Relaxed structures from a DFT study of these cases:
- a Si vacancy with added H near the interface of HfO2/SiO2 on Si(001)
- a Si vacancy near the interface of HfO2/SiO2 on Si(001)

They can include metastable forms and reference structures, such as a clean host or a free molecule. Learned potentials proposed many of the starting structures, and made any amorphous part.

A periodic cell (H5Hf33O130Si121, charge -3), relaxed in r2SCAN:
289
Lattice="10.8885 0 0 0 10.8885 0 1.0762 -0.3654 37.9438" pbc="T T T"
O 2.87 2.739 0.097
O 8.34 8.116 0.156
Si 4.048 3.866 0.277
Si 9.479 9.277 0.256
Si 1.615 1.743 0.416
Si 2.026 7.062 0.374
Si 4.126 9.395 0.421
Si 7.22 6.983 0.495
Si 7.527 1.809 0.567
Si 9.199 3.584 0.604
Si 0.264 8.161 1.536
Si 2.851 0.064 1.613
Si 5.694 2.798 1.635
Si 8.504 0.029 1.708
Si 3.047 5.473 1.714
Si 5.656 8.204 1.745
Si 0.127 2.776 1.85
Si 8.33 5.396 1.789
Si 4.3 1.398 2.973
Si 9.81 6.803 2.996
Si 1.556 9.539 2.999
Si 7.06 9.582 3.05
Si 6.952 4.105 3.148
Si 1.585 4.168 3.076
Si 4.365 6.809 3.131
Si 9.81 1.3 3.19
Si 5.658 0.048 4.383
Si 8.374 2.715 4.436
Si 2.958 2.753 4.381
Si 0.238 5.503 4.447
Si 2.938 8.2 4.392
Si 8.431 8.174 4.371
Si 0.286 -0.042 4.495
Si 5.668 5.463 4.529
Si 1.636 1.386 5.792
Si 7.012 1.378 5.793
Si 4.272 4.096 5.82
Si 9.753 4.101 5.782
Si 7.081 6.833 5.795
Si 1.593 6.857 5.798
Si 9.764 9.508 5.801
Si 4.309 9.57 5.761
Si 8.402 0.01 7.127
Si 0.26 2.754 7.138
Si 5.68 8.191 7.109
Si 2.979 0.042 7.178
Si 5.663 2.74 7.154
Si 2.932 5.489 7.164
Si 8.408 5.456 7.173
Si 0.231 8.172 7.182
Si 9.779 1.377 8.484
Si 1.615 4.106 8.536
Si 7.008 4.103 8.522
Si 4.327 6.841 8.504
Si 1.599 9.544 8.521
Si 7.063 9.514 8.475
Si 4.34 1.401 8.556
Si 9.774 6.804 8.552
Si 5.72 -0.031 9.824
Si 8.385 2.71 9.84
Si 11.123 0.015 9.874
Si 3.063 2.851 9.926
Si 11.119 5.438 9.915
Si 5.633 5.461 9.888
Si 2.974 8.2 9.893
Si 8.399 8.178 9.895
Si 1.66 1.407 11.126
Si 7.09 1.269 11.195
Si 9.678 4.092 11.228
Si 1.597 6.833 11.25
Si 7.007 6.815 11.23
Si 4.367 9.576 11.242
Si 9.741 9.553 11.28
Si 4.483 4.106 11.413
H 6.129 2.124 11.932
Si 11.084 2.66 12.44
Si 3.124 0.218 12.526
Si 8.256 5.4 12.624
Si 2.992 5.505 12.598
Si 5.682 8.175 12.641
Si 11.137 8.205 12.615
Si 8.335 -0.05 12.717
Si 1.563 4.025 13.732
Si 1.723 9.67 13.733
Si 9.767 1.355 13.934
Si 6.767 3.983 13.878
Si 9.712 6.809 13.887
Si 4.527 1.485 13.995
Si 4.25 6.904 14.063
Si 6.964 9.489 14.181
Si 10.898 5.165 15.03
Si 2.69 2.46 15.06
Si 8.595 3.033 15.093
Si 0.566 0.218 15.159
Si 3.284 8.769 15.225
Si 5.889 5.706 15.26
Si 5.044 10.433 15.274
Si 8.224 7.829 15.432
O 9.755 4.107 15.629
O 1.543 1.429 15.663
O 7.059 6.743 15.776
H 0.759 5.786 16.149
O 3.058 3.334 16.41
O 8.075 2.264 16.465
O 11.188 10.253 16.559
O 5.155 5.35 16.699
O 2.468 8.628 16.7
H 5.386 10.701 16.709
O 8.894 8.095 16.942
Si 1.268 9.361 17.516
Si 2.577 3.393 17.934
Si 7.833 2.712 17.982
O 10.01 5.918 18.01
O 6.429 3.511 18.06
O 1.045 3.97 18.081
Si 5.284 4.651 18.121
Si 9.769 7.513 18.172
O 11.2 8.264 18.243
O 9.202 3.462 18.493
O 2.678 1.921 18.59
O 3.786 4.248 18.644
Si 10.476 4.486 18.619
O 1.948 10.263 18.695
O 7.516 1.438 18.914
O 5.895 5.612 19.297
Si 2.06 0.766 19.507
O 8.99 7.742 19.627
O 11.444 1.285 19.889
O 6.672 10.053 19.967
Si 7.543 0.527 20.223
O 10.696 4.724 20.208
O 9.13 0.221 20.466
Si 6.357 5.185 20.786
O 2.914 0.588 20.873
Si 10.387 1.024 21.049
O 7.803 4.533 21.076
Si 9.18 7.98 21.215
Hf 5.987 8.78 21.277
O 5.264 4.147 21.434
O 6.354 6.644 21.523
O 7.072 1.209 21.608
O 10.34 8.942 21.615
O 3.235 5.751 21.68
Hf 9.694 4.457 21.803
O 10.016 2.406 21.898
O 4.133 8.226 21.888
O 7.834 8.55 22.044
O 9.307 6.57 22.078
O 2.82 3.147 22.169
Si 3.873 4.355 22.194
O 1.534 7.692 22.156
O 11.049 0.279 22.334
Si 2.999 7.182 22.375
O 5.42 10.244 22.549
Hf 3.128 1.037 22.781
O 11.263 4.806 23.14
Hf 0.682 9.237 23.125
Hf 7.559 6.624 23.323
O 2.576 9.954 23.279
Hf 6.583 0.843 23.498
O 4.91 1.947 23.531
O 1.566 1.815 23.742
O 6.441 4.998 23.826
Hf 10.417 1.543 23.945
O 3.832 4.576 23.859
O 8.393 1.991 23.992
O 8.832 4.867 23.957
O 3.328 7.197 24.048
O 5.863 7.604 24.047
Hf 4.431 9.197 24.111
Hf 1.824 3.824 24.167
Hf 10.408 6.036 24.716
O 11.441 7.836 24.661
O 10.623 10.607 24.733
O 8.708 7.459 24.773
O 6.203 10.145 24.876
O 3.706 0.339 25.039
Hf 7.474 3.601 25.007
Hf 5.019 5.925 24.988
O 10.971 3.075 25.256
O 6.552 1.679 25.52
O 1.358 5.488 25.452
Hf 4.498 2.21 25.657
O 2.676 3.032 25.915
O 5.566 4.024 25.959
Hf 2.132 7.324 26.009
O 3.696 8.765 26.018
O 6.68 6.287 26.321
O 3.734 6.028 26.513
O 8.578 9.789 26.514
O 9.78 6.009 26.599
Hf 6.752 -0.23 26.74
Hf 8.278 7.615 26.766
Hf 10.495 10.422 26.782
O 1.443 0.784 26.862
O 7.979 3.768 26.898
O 1.264 9.13 26.865
Hf 3.024 10.484 26.882
O 9.914 1.46 27.034
Hf 0.924 2.72 27.147
O 4.701 0.937 27.339
O 6.514 8.802 27.556
Hf 6.492 4.933 27.883
O 9.961 7.969 28.002
O 1.915 6.909 28.069
O 7.259 1.146 28.178
O 10.371 3.925 28.198
O 2.212 3.811 28.327
Hf 8.855 2.504 28.36
O 4.867 3.748 28.514
Hf 3.374 5.481 28.497
O 8.013 6.181 28.544
Hf 9.944 5.871 28.723
O 5.208 6.426 28.844
O 2.749 9.729 28.865
O 10.601 10.347 28.876
Hf 11.708 8.526 28.966
Hf 5.571 1.901 29.151
O 0.908 1.882 29.358
O 7.279 3.482 29.388
Hf 5.761 8.351 29.371
O 5.394 10.5 29.634
O 3.71 1.52 29.88
O 11.04 6.956 30.107
Hf 2.346 2.986 30.193
O 9.256 1.89 30.264
O 2.875 5.14 30.386
O 7.37 8.223 30.37
Hf 3.593 10.378 30.504
Hf 10.882 0.505 30.576
O 9.523 4.666 30.743
O 4.4 8.493 30.888
O 0.904 9.374 30.884
O 5.837 2.517 31.222
Hf 7.905 3.253 31.373
O 1.934 0.866 31.6
O 1.044 3.692 31.658
Si 7.699 8.421 31.936
Si 10.563 4.506 31.959
O 3.495 3.396 32.064
O 7.065 4.943 32.069
Hf 11.153 7.877 32.129
O 9.16 7.861 32.201
O 9.868 0.113 32.276
O 2.382 7.223 32.253
O 7.45 9.969 32.312
Si 4.825 2.611 32.5
Hf 2.497 5.193 32.457
O 7.793 1.724 32.62
O 11.224 5.822 32.614
O 3.2 9.848 32.694
O 6.495 7.605 32.758
Si 8.395 0.267 32.919
O 4.25 1.127 32.87
O 4.721 5.957 32.94
Hf 4.046 7.964 32.945
Si 2.737 0.486 32.985
O 9.756 3.6 33.072
Si 6.371 5.95 33.091
O 5.436 3.321 33.837
O 11.185 8.73 33.92
O 1.919 0.788 34.309
O 2.437 5.218 34.419
O 8.251 0.083 34.541
O 7.184 5.846 34.502
Si 9.978 3.449 34.733
O 3.409 7.637 34.804
O 11.505 2.89 35.062
O 9.252 7.476 35.225
O 8.779 2.522 35.251
O 3.481 2.551 35.307
O 9.633 4.926 35.279
Si 1.954 1.962 35.444
Si 5.108 2.81 35.372
Si 2.441 6.472 35.441
Si 10.748 8.152 35.357
O 6.192 1.58 35.514
Si 8.479 6.073 35.477
Si 7.806 1.253 35.567
O 11.816 6.99 35.71
O 5.439 3.823 36.602
O 10.81 9.235 36.591
O 1.871 1.27 36.901
O 2.872 5.912 36.9
O 7.86 6.011 36.971
O 8.162 0.788 37.056
H 5.852 9.597 37.15
H 10.755 3.63 37.21
O 4.125 7.894 37.865

A periodic cell (H5Hf33O130Si121, charge -3), relaxed in r2SCAN:
289
Lattice="10.8885 0 0 0 10.8885 0 1.0762 -0.3654 37.9438" pbc="T T T"
O 2.857 2.732 0.091
O 8.328 8.111 0.151
Si 4.037 3.855 0.278
Si 9.468 9.271 0.256
Si 1.601 1.736 0.413
Si 2.014 7.056 0.374
Si 4.11 9.391 0.419
Si 7.208 6.98 0.493
Si 7.519 1.807 0.568
Si 9.183 3.58 0.601
Si 0.25 8.152 1.532
Si 2.832 0.057 1.608
Si 5.679 2.785 1.634
Si 8.492 0.024 1.7
Si 3.039 5.465 1.708
Si 5.643 8.199 1.738
Si 0.111 2.769 1.843
Si 8.312 5.391 1.787
Si 4.282 1.386 2.966
Si 9.795 6.796 2.992
Si 1.538 9.533 2.994
Si 7.047 9.577 3.041
Si 6.935 4.096 3.143
Si 1.574 4.159 3.064
Si 4.354 6.803 3.123
Si 9.794 1.294 3.182
Si 5.641 0.033 4.376
Si 2.94 2.743 4.368
Si 8.353 2.704 4.417
Si 0.226 5.494 4.433
Si 2.921 8.187 4.374
Si 8.416 8.173 4.361
Si 5.658 5.466 4.522
Si 0.268 10.84 4.484
Si 4.291 9.544 5.75
Si 1.612 1.379 5.781
Si 6.992 1.371 5.78
Si 4.259 4.089 5.799
Si 9.732 4.096 5.759
Si 7.064 6.843 5.787
Si 1.576 6.853 5.783
Si 9.743 9.508 5.795
Si 2.954 0.02 7.148
Si 8.372 0.004 7.123
Si 0.215 2.737 7.122
Si 5.647 2.736 7.137
Si 2.918 5.479 7.139
Si 8.404 5.464 7.149
Si 5.666 8.188 7.119
Si 0.212 8.166 7.168
Si 4.319 1.368 8.51
Si 9.724 1.381 8.491
Si 1.57 4.107 8.488
Si 7.017 4.102 8.484
Si 4.314 6.81 8.498
Si 9.758 6.81 8.548
Si 1.577 9.535 8.51
Si 7.032 9.534 8.495
Si 3 2.808 9.831
Si 11.072 0 9.852
Si 5.736 0.051 9.858
Si 8.317 2.706 9.866
Si 5.646 5.424 9.87
Si 11.111 5.436 9.898
Si 2.968 8.182 9.869
Si 8.37 8.181 9.892
Si 1.607 1.401 11.083
Si 9.672 4.089 11.207
Si 1.614 6.807 11.24
Si 7.007 6.792 11.234
Si 4.392 9.548 11.188
Si 6.833 1.548 11.297
Si 4.495 3.94 11.283
Si 9.668 9.592 11.288
Si 3.031 0.106 12.417
Si 11.069 2.657 12.435
Si 3.071 5.426 12.554
Si 8.314 5.424 12.631
Si 5.69 8.169 12.633
Si 11.108 8.201 12.6
Si 8.224 0.095 12.676
H 5.398 2.14 13.677
Si 1.567 4.042 13.692
Si 1.697 9.627 13.745
Si 9.746 1.37 13.936
Si 9.734 6.814 13.93
Si 6.955 4.038 13.962
Si 4.293 6.843 14.04
Si 4.27 1.224 14.077
Si 7 9.512 14.145
Si 2.598 2.501 15.089
Si 10.986 5.202 15.065
Si 0.533 0.198 15.151
Si 8.725 3.096 15.172
Si 3.267 8.682 15.21
Si 5.972 5.728 15.286
Si 5.066 10.284 15.321
Si 8.251 7.878 15.452
O 1.485 1.434 15.657
O 9.946 4.089 15.74
O 7.022 6.877 15.828
H 0.904 5.847 16.133
O 3.031 3.347 16.42
O 8.174 2.285 16.508
O 11.197 10.233 16.555
O 5.198 5.348 16.7
O 2.457 8.584 16.686
H 5.347 10.629 16.748
O 8.934 8.139 16.955
Si 1.286 9.355 17.517
Si 7.875 2.724 18.017
Si 2.592 3.41 17.963
O 10.036 5.941 17.998
O 6.459 3.507 18.058
O 1.071 3.999 18.121
Si 5.324 4.654 18.126
Si 9.789 7.534 18.19
O 11.222 8.282 18.279
O 2.697 1.933 18.601
O 9.223 3.492 18.552
O 3.821 4.254 18.64
Si 10.498 4.521 18.644
O 1.999 10.275 18.659
O 7.54 1.442 18.929
O 5.931 5.612 19.301
Si 2.086 0.763 19.508
O 8.999 7.745 19.636
O 0.573 1.259 19.878
O 6.685 10.053 19.968
Si 7.561 0.522 20.234
O 10.716 4.785 20.226
O 9.149 0.213 20.468
Si 6.375 5.188 20.798
O 2.933 0.582 20.873
Si 10.406 1.019 21.048
O 7.818 4.532 21.089
Si 9.192 7.983 21.227
Hf 5.998 8.784 21.288
O 5.276 4.152 21.433
O 6.371 6.649 21.529
O 7.091 1.204 21.616
O 10.356 8.943 21.616
O 3.245 5.749 21.682
Hf 9.711 4.46 21.815
O 10.04 2.409 21.883
O 4.143 8.223 21.875
O 9.317 6.574 22.088
O 7.848 8.557 22.053
O 2.837 3.143 22.166
Si 3.886 4.355 22.197
O 1.546 7.692 22.158
O 11.065 0.28 22.336
Si 3.011 7.183 22.375
O 5.428 10.247 22.554
Hf 3.148 1.037 22.79
O 11.277 4.805 23.147
Hf 0.696 9.236 23.129
Hf 7.571 6.629 23.333
O 2.589 9.953 23.279
Hf 6.6 0.842 23.508
O 4.931 1.95 23.532
O 1.58 1.814 23.743
O 6.453 5.002 23.827
Hf 10.431 1.543 23.947
O 3.845 4.575 23.862
O 8.409 1.996 23.989
O 8.844 4.869 23.959
O 3.342 7.2 24.047
O 5.874 7.609 24.047
Hf 4.44 9.203 24.121
Hf 1.839 3.822 24.175
Hf 10.42 6.036 24.724
O 11.453 7.835 24.663
O 10.633 10.608 24.734
O 8.722 7.462 24.781
O 6.213 10.146 24.883
O 3.717 0.34 25.035
Hf 7.484 3.602 25.009
Hf 5.029 5.928 24.991
O 10.982 3.074 25.258
O 6.568 1.681 25.523
O 1.369 5.488 25.458
Hf 4.507 2.213 25.656
O 2.685 3.033 25.924
O 5.577 4.027 25.959
Hf 2.142 7.325 26.014
O 3.705 8.765 26.024
O 6.689 6.29 26.32
O 3.745 6.029 26.515
O 8.584 9.791 26.52
O 9.791 6.009 26.604
Hf 6.754 -0.23 26.75
Hf 8.287 7.618 26.773
Hf 10.502 10.424 26.785
O 1.45 0.784 26.862
O 7.989 3.77 26.899
O 1.27 9.13 26.867
Hf 3.032 10.487 26.885
O 9.921 1.462 27.036
Hf 0.931 2.72 27.152
O 4.715 0.933 27.337
O 6.523 8.799 27.56
Hf 6.499 4.934 27.883
O 9.968 7.968 28.007
O 1.925 6.911 28.072
O 7.268 1.147 28.183
O 10.377 3.926 28.201
O 2.217 3.812 28.33
Hf 8.862 2.505 28.363
O 4.873 3.751 28.512
Hf 3.383 5.48 28.5
O 8.019 6.183 28.545
Hf 9.95 5.87 28.728
O 5.216 6.425 28.845
O 2.754 9.732 28.867
O 10.607 10.348 28.876
Hf 0.826 8.527 28.969
Hf 5.577 1.903 29.149
O 0.912 1.882 29.357
O 7.283 3.483 29.388
Hf 5.764 8.349 29.374
O 5.401 10.5 29.634
O 3.715 1.521 29.875
O 11.048 6.954 30.109
Hf 2.349 2.985 30.195
O 9.262 1.892 30.266
O 2.881 5.139 30.388
O 7.373 8.219 30.371
Hf 3.6 10.379 30.505
Hf 10.886 0.504 30.578
O 9.524 4.668 30.743
O 4.403 8.493 30.889
O 0.905 9.373 30.886
O 5.838 2.519 31.221
Hf 7.907 3.252 31.374
O 1.938 0.866 31.596
O 1.044 3.692 31.656
Si 7.701 8.418 31.937
Si 10.563 4.506 31.959
O 3.494 3.393 32.065
O 7.065 4.942 32.068
Hf 11.154 7.877 32.131
O 9.161 7.856 32.201
O 9.869 0.112 32.276
O 2.382 7.223 32.253
O 7.452 9.966 32.311
Si 4.827 2.61 32.499
Hf 2.498 5.192 32.457
O 7.793 1.721 32.618
O 11.225 5.821 32.615
O 3.2 9.847 32.694
O 6.495 7.603 32.759
Si 8.396 0.264 32.919
O 4.253 1.125 32.866
O 4.72 5.956 32.938
Hf 4.045 7.963 32.947
Si 2.738 0.485 32.983
O 9.754 3.599 33.069
Si 6.369 5.948 33.09
O 5.434 3.32 33.837
O 11.181 8.731 33.92
O 1.915 0.787 34.303
O 2.437 5.214 34.418
O 8.25 0.081 34.54
O 7.18 5.842 34.501
Si 9.974 3.446 34.732
O 3.406 7.632 34.805
O 11.501 2.888 35.059
O 8.775 2.519 35.248
O 9.247 7.473 35.224
O 3.476 2.546 35.304
O 9.629 4.923 35.277
Si 1.949 1.959 35.441
Si 5.104 2.806 35.371
Si 2.437 6.467 35.441
Si 10.743 8.149 35.356
O 6.188 1.575 35.509
Si 8.475 6.069 35.476
Si 7.801 1.25 35.566
O 11.811 6.985 35.704
O 5.433 3.815 36.604
O 10.805 9.23 36.592
O 1.862 1.264 36.896
O 2.862 5.905 36.9
O 7.852 6.006 36.969
O 8.152 0.785 37.056
H 5.834 9.596 37.147
H 10.747 3.633 37.212
O 4.111 7.888 37.862

A periodic cell (H5Hf33O130Si121, charge -2, net moment 1 μB), relaxed in r2SCAN:
289
Lattice="10.8885 0 0 0 10.8885 0 1.0762 -0.3654 37.9438" pbc="T T T"
O 2.858 2.733 0.092
O 8.325 8.114 0.15
Si 4.038 3.857 0.274
Si 9.467 9.272 0.252
Si 1.601 1.738 0.409
Si 2.011 7.054 0.371
Si 4.108 9.389 0.41
Si 7.208 6.978 0.487
Si 7.516 1.803 0.561
Si 9.187 3.583 0.593
Si 0.248 8.153 1.532
Si 2.834 0.056 1.605
Si 5.677 2.784 1.636
Si 8.489 0.023 1.703
Si 3.037 5.466 1.708
Si 5.641 8.2 1.734
Si 0.111 2.772 1.841
Si 8.316 5.392 1.785
Si 4.279 1.385 2.969
Si 9.792 6.801 2.993
Si 1.536 9.536 2.993
Si 7.041 9.579 3.042
Si 6.931 4.105 3.143
Si 1.57 4.163 3.065
Si 4.352 6.805 3.121
Si 9.791 1.299 3.183
Si 5.638 0.035 4.382
Si 2.937 2.744 4.375
Si 8.353 2.711 4.43
Si 0.225 5.497 4.437
Si 2.92 8.191 4.38
Si 8.412 8.176 4.367
Si 5.654 5.467 4.527
Si 0.262 10.843 4.488
Si 1.609 1.379 5.787
Si 6.992 1.371 5.786
Si 4.259 4.087 5.805
Si 9.737 4.099 5.766
Si 7.064 6.841 5.795
Si 1.578 6.852 5.788
Si 4.29 9.547 5.758
Si 9.743 9.508 5.801
Si 8.373 0.005 7.129
Si 0.213 2.737 7.13
Si 5.646 2.736 7.145
Si 2.917 5.477 7.147
Si 5.666 8.192 7.13
Si 2.952 0.02 7.156
Si 8.405 5.464 7.158
Si 0.213 8.167 7.174
Si 4.312 1.374 8.517
Si 9.72 1.382 8.499
Si 1.563 4.113 8.497
Si 7.015 4.105 8.491
Si 4.311 6.813 8.504
Si 1.574 9.537 8.518
Si 7.027 9.545 8.503
Si 9.752 6.818 8.554
Si 2.996 2.816 9.839
Si 11.069 0.002 9.86
Si 5.727 0.056 9.866
Si 8.317 2.712 9.873
Si 5.644 5.427 9.877
Si 11.107 5.444 9.904
Si 2.965 8.185 9.875
Si 8.366 8.189 9.898
Si 1.605 1.404 11.088
Si 9.672 4.095 11.211
Si 1.617 6.805 11.247
Si 7.005 6.797 11.238
Si 4.388 9.549 11.194
Si 6.841 1.544 11.304
Si 4.5 3.936 11.289
Si 9.669 9.592 11.295
Si 3.03 0.11 12.421
Si 11.066 2.66 12.438
Si 3.074 5.42 12.557
Si 8.316 5.431 12.633
Si 5.688 8.171 12.638
Si 11.111 8.201 12.604
Si 8.225 0.094 12.683
H 5.4 2.14 13.679
Si 1.564 4.043 13.696
Si 1.697 9.631 13.747
Si 9.745 1.374 13.942
Si 9.734 6.819 13.935
Si 6.957 4.04 13.957
Si 4.292 6.842 14.043
Si 4.27 1.226 14.081
Si 6.996 9.514 14.15
Si 2.597 2.502 15.09
Si 10.985 5.207 15.07
Si 0.533 0.202 15.151
Si 8.724 3.105 15.171
Si 3.266 8.681 15.209
Si 5.974 5.727 15.283
Si 5.062 10.284 15.326
Si 8.246 7.881 15.454
O 1.488 1.435 15.664
O 9.944 4.095 15.748
O 7.023 6.875 15.832
H 0.904 5.851 16.137
O 3.034 3.353 16.418
O 8.164 2.299 16.509
O 11.191 10.233 16.553
O 5.203 5.338 16.697
O 2.451 8.577 16.685
H 5.344 10.629 16.753
O 8.925 8.148 16.96
Si 1.281 9.351 17.509
Si 7.875 2.731 18.019
Si 2.591 3.42 17.958
O 10.028 5.949 18.001
O 6.457 3.507 18.087
O 1.07 4.006 18.117
Si 5.322 4.656 18.126
Si 9.784 7.541 18.188
O 11.217 8.287 18.284
O 2.691 1.942 18.599
O 9.223 3.498 18.56
O 3.819 4.261 18.643
Si 10.497 4.528 18.635
O 1.997 10.275 18.65
O 7.557 1.441 18.928
O 5.926 5.625 19.299
Si 2.073 0.766 19.486
O 8.998 7.754 19.643
O 11.448 1.258 19.863
O 6.681 10.064 19.979
Si 7.555 0.536 20.238
O 10.721 4.792 20.221
O 9.134 0.22 20.511
Si 6.373 5.194 20.791
O 2.92 0.582 20.859
Si 10.41 1.025 21.048
O 7.818 4.547 21.097
Si 9.19 7.992 21.23
Hf 5.999 8.786 21.282
O 5.276 4.156 21.431
O 6.363 6.654 21.53
O 7.061 1.229 21.612
O 10.345 8.958 21.634
O 3.243 5.76 21.67
Hf 9.715 4.469 21.801
O 10.049 2.416 21.89
O 4.148 8.233 21.904
O 9.322 6.582 22.094
O 7.841 8.559 22.058
O 2.833 3.15 22.159
Si 3.881 4.364 22.182
O 1.547 7.703 22.156
O 11.097 0.294 22.329
Si 3.009 7.186 22.375
O 5.417 10.258 22.557
Hf 3.13 1.037 22.759
O 11.28 4.813 23.146
Hf 0.697 9.243 23.13
Hf 7.572 6.624 23.325
O 2.595 9.96 23.286
Hf 6.58 0.852 23.497
O 4.896 1.946 23.551
O 1.594 1.824 23.747
O 3.839 4.588 23.848
O 6.458 4.996 23.827
Hf 10.438 1.551 23.938
O 8.409 1.986 23.989
O 8.85 4.868 23.961
O 3.337 7.2 24.051
O 5.874 7.604 24.058
Hf 4.446 9.193 24.111
Hf 1.84 3.835 24.169
Hf 10.421 6.041 24.72
O 11.456 7.838 24.665
O 10.631 10.615 24.726
O 8.718 7.457 24.782
O 6.218 10.151 24.876
Hf 7.498 3.604 25.007
Hf 5.031 5.919 24.986
O 3.716 0.336 25.059
O 10.99 3.074 25.256
O 6.572 1.676 25.521
O 1.369 5.487 25.462
Hf 4.526 2.199 25.683
O 2.706 3.023 25.906
O 5.581 4.012 25.947
Hf 2.151 7.322 26.007
O 3.711 8.772 26.023
O 6.691 6.279 26.327
O 3.749 6.023 26.509
O 8.599 9.778 26.513
O 9.785 6.004 26.601
Hf 6.808 -0.231 26.734
O 1.453 0.781 26.85
Hf 8.291 7.595 26.772
Hf 10.518 10.426 26.779
O 7.99 3.762 26.902
O 1.277 9.128 26.865
Hf 3.025 10.48 26.893
O 9.921 1.457 27.034
Hf 0.936 2.72 27.148
O 4.695 0.914 27.345
O 6.493 8.829 27.549
Hf 6.503 4.922 27.887
O 9.968 7.955 28.011
O 1.938 6.911 28.068
O 7.261 1.143 28.177
O 10.384 3.92 28.195
O 2.227 3.804 28.319
Hf 8.87 2.502 28.369
O 4.889 3.707 28.485
Hf 3.38 5.478 28.494
O 8.02 6.176 28.545
Hf 9.952 5.863 28.737
O 5.219 6.411 28.844
O 2.768 9.726 28.865
O 10.614 10.341 28.867
Hf 0.829 8.519 28.969
Hf 5.587 1.889 29.183
O 0.917 1.876 29.345
O 7.292 3.474 29.395
Hf 5.759 8.346 29.376
O 5.404 10.503 29.655
O 3.717 1.517 29.883
O 11.061 6.943 30.104
Hf 2.349 2.981 30.194
O 9.271 1.886 30.265
O 2.89 5.126 30.379
O 7.373 8.216 30.358
Hf 3.599 10.376 30.515
Hf 10.892 0.497 30.576
O 9.531 4.669 30.732
O 4.402 8.486 30.883
O 0.911 9.367 30.879
O 5.842 2.508 31.226
Hf 7.918 3.25 31.385
O 1.936 0.862 31.596
O 1.047 3.69 31.65
Si 7.704 8.409 31.928
Si 10.568 4.507 31.953
O 3.496 3.387 32.061
O 7.064 4.935 32.063
Hf 11.158 7.873 32.134
O 2.387 7.217 32.248
O 9.165 7.846 32.184
O 9.873 0.1 32.268
O 7.457 9.956 32.304
Si 4.825 2.603 32.503
Hf 2.505 5.188 32.459
O 7.798 1.71 32.611
O 11.228 5.819 32.613
O 6.496 7.595 32.746
O 3.197 9.841 32.691
Si 8.4 0.253 32.916
O 4.25 1.116 32.862
O 4.719 5.95 32.934
Si 2.735 0.479 32.986
Hf 4.047 7.958 32.951
O 9.748 3.598 33.055
Si 6.369 5.942 33.086
O 5.435 3.315 33.835
O 11.18 8.729 33.917
O 1.913 0.781 34.304
O 2.435 5.21 34.415
O 8.252 0.073 34.535
O 7.179 5.839 34.495
Si 9.972 3.444 34.722
O 3.406 7.626 34.802
O 11.499 2.886 35.046
O 8.771 2.517 35.233
O 9.246 7.471 35.216
O 3.476 2.543 35.298
O 9.628 4.921 35.264
Si 1.947 1.959 35.437
Si 5.104 2.801 35.37
Si 2.434 6.462 35.44
Si 10.741 8.148 35.354
O 6.187 1.568 35.504
Si 8.475 6.067 35.47
Si 7.801 1.246 35.557
O 11.81 6.984 35.7
O 5.434 3.812 36.6
O 10.802 9.23 36.587
O 1.858 1.27 36.894
O 2.86 5.9 36.898
O 8.158 0.788 37.047
O 7.856 6.002 36.963
H 5.83 9.593 37.136
H 10.737 3.628 37.197
O 4.106 7.887 37.858
